DFT results

LDA run on monoclinic Sr2SnI6 (space group #12), +3% (001) biaxial strain, out-of-plane dimension fixed finished: lowest optical phonon frequency at Γ (imaginary shown as negative) = 11.47 cm-1
r2SCAN run on rhombohedral In2GeS (space group #166) finished: lowest optical phonon frequency at Γ (imaginary shown as negative) = 82.79 cm-1
vdW-DF3-opt2 run on tetragonal In4SbPBi2 (space group #82) finished: lowest optical phonon frequency at Γ (imaginary shown as negative) = 27.84 cm-1
SevenNet-0 (machine-learned potential) run on tetragonal Ta3NbW2 (space group #123) finished: lowest optical phonon frequency at Γ (imaginary shown as negative) = 56.22 cm-1
PET-OMAD-S (machine-learned potential) run on MgZn3Se3Te (space group Pmm2), on the lattice of CdZn3Se3Te finished: lowest optical phonon frequency at Γ (imaginary shown as negative) = 46.16 cm-1
PET-OMat-S (machine-learned potential) run on trigonal Sn2SiC (space group #156), +2% axial strain in the [0001] direction finished: lowest optical phonon frequency at Γ (imaginary shown as negative) = 57.71 cm-1
r2SCAN+D3(BJ) run on 3R-MoS2 (space group R3m), -1.5% uniaxial strain along [11-20] finished: lowest optical phonon frequency at Γ (imaginary shown as negative) = 289.6 cm-1
SevenNet-0 (machine-learned potential) run on rhombohedral ScAu2Ga4 (space group #166) (remark: doubtful: it relaxed to a cell whose proportions differ from the given one's by over 8%) finished: lowest optical phonon frequency at Γ (imaginary shown as negative) = 32.63 cm-1
PET-OMAD-S (machine-learned potential) run on Ga6AsP2Sb3 (space group C2/m), on the lattice of In6AsP2Sb3 finished: lowest optical phonon frequency at Γ (imaginary shown as negative) = -56.03 cm-1
HSE06 run on orthorhombic CuPtAl2 (space group #47) finished: lowest optical phonon frequency at Γ (imaginary shown as negative) = 96.03 cm-1
optPBE-vdW run on rhombohedral MgLa2SnO6 (space group #148), +2.4% axial strain in the [0001] direction finished: lowest optical phonon frequency at Γ (imaginary shown as negative) = -52.35 cm-1
PBEsol run on monoclinic Sr2ScNbO6 (space group #12) finished: lowest optical phonon frequency at Γ (imaginary shown as negative) = 61.03 cm-1, relative permittivity ε_r (electronic contribution, averaged over directions) = 4.989, directionally averaged long-wavelength refractive index = 2.234
PBEsol run on Cs2MgH4 (space group I4/mmm) finished: lowest optical phonon frequency at Γ (imaginary shown as negative) = 62.57 cm-1, relative permittivity ε_r (electronic contribution, averaged over directions) = 3.852, directionally averaged long-wavelength refractive index = 1.963, refractive index difference n_e − n_o = -0.073
PBEsol run on InAl4N2P3 (space group R3m), +1% biaxial strain in the (10-10) plane finished: lowest optical phonon frequency at Γ (imaginary shown as negative) = 57.22 cm-1
r2SCAN+D3(BJ) run on α-Bi2SeO5 (space group #39), biaxial ε_∥ = -1.6%, (100) plane finished: lowest optical phonon frequency at Γ (imaginary shown as negative) = 25.09 cm-1
MACE-MPA-0 (machine-learned potential) run on cubic WMo2Cr (space group #216) finished: lowest optical phonon frequency at Γ (imaginary shown as negative) = 178.6 cm-1